Calculated properties

Within DFT (r2SCAN), Ti₂Zr₆Sc (C2/c, No. 15) is found to have a magnetic moment of 0.00 μB/atom.
Within DFT (r2SCAN), PuAg₂K₂S₄ (C2/m, No. 12) is found to have a magnetic moment of 0.00 μB/atom.
Zr9C4O2 (P-3c1) was studied in DFT (r2SCAN), where its magnetic moment equals 0.06 μB/atom.
Mn₂Tl₃LiCl₈ (P3̄m1, No. 164) was studied in r²SCAN+U+rVV10, where its magnetic moment equals 0.00 μB/atom.
Within DFT (r2SCAN), Sn₂InCa₈ (C2/m, No. 12) is found to have a magnetic moment of 0.15 μB/atom.
ZnFeY₂C (P4/mmm, No. 123) was studied in DFT (r2SCAN), where its magnetic moment equals 0.00 μB/atom.
Al₉Ag₄La₁₁ (Cmmm, No. 65) was studied in DFT (r2SCAN), where its magnetic moment equals 0.00 μB/atom.
Within DFT (r2SCAN), GaCoRh₂ (P4/mmm, No. 123) is found to have a magnetic moment of 0.78 μB/atom.
La₂Cl₅ (P2₁/m, No. 11) was studied in r²SCAN+rVV10, where its magnetic moment equals 0.00 μB/atom.
Within DFT (r2SCAN), AmSb₃O₉ (Cmcm, No. 63) is found to have a magnetic moment of 0.46 μB/atom.
Within DFT (r2SCAN), Ir₅Mn (Cmmm, No. 65) is found to have a magnetic moment of 0.35 μB/atom.
PtNi₃ (P6₃/mmc, No. 194) was studied in DFT (r2SCAN), where its magnetic moment equals 0.70 μB/atom. As measured, Ni0.75Pt0.25 (alloy) has a saturation moment per atom of 0.44 μB.
AmV(PO4)2 (C2/m) was studied in r²SCAN+U, where its magnetic moment equals 0.00 μB/atom.
Within r²SCAN+rVV10, UNa₂Se₃ (C2/m, No. 12) is found to have a magnetic moment of 0.00 μB/atom.
Within DFT (r2SCAN), K3ScNp2O9 (P-3m1) is found to have a magnetic moment of 0.00 μB/atom.
CrKO₂ (P6₃/mmc, No. 194) was studied in r²SCAN+U, where its magnetic moment equals 0.00 μB/atom.
Within DFT (r2SCAN), IrBiLi₂O₆ (R3, No. 146) is found to have a magnetic moment of 0.20 μB/atom.
PaNpVO6 (P-31c) was studied in r²SCAN+U, where its magnetic moment equals 0.56 μB/atom.
Ca₃Sr₂Ba₂ (P1̄, No. 2) was studied in DFT (r2SCAN), where its magnetic moment equals 0.00 μB/atom.
Within DFT (r2SCAN), NiNa₂IO₆ (C2/m, No. 12) is found to have a magnetic moment of 0.30 μB/atom.
Within DFT (r2SCAN), K3Mg2NpS6 (C2/m) is found to have a magnetic moment of 0.00 μB/atom.
MgMoF5 (C2/c) was studied in r²SCAN+U, where its magnetic moment equals 0.00 μB/atom.
OsNaO₂F₂ (P2₁/c, No. 14) was studied in DFT (r2SCAN), where its magnetic moment equals 0.00 μB/atom.
CuCoLa₂ (Amm2, No. 38) was studied in DFT (r2SCAN), where its magnetic moment equals 0.00 μB/atom.